Simulation summary

PBE0-D3(BJ)//ωB97X-D3(BJ) run on dissociative electron ionisation of isolated SiH(CF₃) to Si(CF₃)⁺ + H + 2e⁻ (cation rearranged) (remark: not checked against measurements) finished: 0 K thermochemical threshold energy = 9.88 eV